compound  space group  system  functional  result
(0 1 0) Bi₂CoO₇S surface  Pbcm  half a layer of O termination above Co  r2SCAN+U+rVV10  displacement of surface oxygen atoms away from the middle of the slab -0.14 Å
Ti2Rh6B  Fm-3m  (110) surface, ending in 2 Rh over Ti2Rh2B  r2SCAN  surface energy σ 2.61 J/m²
MnGe2F6  C2/c  (001) surface, ending in F over GeF2  r2SCAN+U  surface energy σ 0.03 J/m²
(011̄1) HoLi₃Sb₂ surface  P3̄m1  Li termination above Li and Sb and, on the other side, Li termination above Sb  r2SCAN  γ_avg 0.64 J/m²; mean tensile surface stress τ (in-plane average) 0.6 N/m
(011̄2) Zn₃RhCa₂ surface  R3̄m  half a layer of Zn termination above Ca  r2SCAN  electron work function 2.97 eV
(101̄1) C14 Laves phase Mg₂Ba surface  -  half a layer of Mg termination above Mg and Ba  r2SCAN  mean in-plane tensile surface stress 0.3 N/m
Os₂AgO₂Br₆  Cm  -  r2SCAN+rVV10  computed monolayer band gap 0.00 eV
(1 1 0) MoTa₂O₆ surface  C2/m  O termination above O and Ta  r2SCAN  μ_loc (topmost Mo atoms) 2.00 Bohr magnetons